First-principles data

Compound & Case & Theory & Remark & Result \\
\hline
m-hafnium oxide & niobium–carbon defect pair (Nb$_\text{Hf}$–C$_\text{O}$), charge 0, spin 1/2, on the O site with 4 Hf at a mean 2.20 Å, about C1 symmetry, nucleus: Nb with 6 O at 1.95 to 2.30 Å and 1 C at 2.00 Å, part of the defect, 2.0 Å from the atom with the most spin & r2SCAN on HSE06 geometries & transition-metal guests' couplings missed their lab check; this charge is never the stable one; in a test radical the isotropic part was over 25% off the all-electron value & isotropic ⁹³Nb hyperfine coupling a -47.1 MHz; axial ⁹³Nb hyperfine coupling b (A∥ = a + 2b) 5.15 MHz \\
O vacancy in the interfacial region between Al$_2$O$_3$ and the As-terminated GaAs(001) substrate & 5.9 Å into the amorphous Al2O3 from interface 1, the upper As-terminated (001) face of GaAs against Al2O3, total charge +1, reaction: H in the O vacancy → the vacancy + H on a nearby anion & HSE06 & one path at one site in one model; may include a change elsewhere in the stack; the products have a lower arrangement; not checked against measurements & reverse barrier 0.94 eV; reaction energy (final less initial state) 1.70 eV \\
AlH(CH3) adsorbed on Al-terminated RuAl(100) precovered with 3.1 (Cp) per nm² & 1.61 nm² cell & rev-vdW-DF2 & this method missed its lab check on clean surfaces & formation energy (against Al(s) and CH4(g)) 0.24 eV \\
rutile-type TiO$_2$ with 2 substitutional In on the Ti sublattice and 1 vacancy on the O sublattice per 16-formula-unit cell & lowest-energy config. found, stress = 0, SG P1, ideal rutile axes, a ≤ b & PBEsol & the same calculation in r2SCAN+rVV10 missed its lab check; the rutile cell can't hold a distortion that may lower it; undoped rutile TiO2 comes out much too soft & soft-mode frequency along a 218 cm-1; soft-mode frequency along b 127 cm-1; soft-mode frequency along c 64 cm-1; soft-mode share of the ionic permittivity along a 0.19; soft-mode share of the ionic permittivity along b 0.13; soft-mode share of the ionic permittivity along c 0.52 \\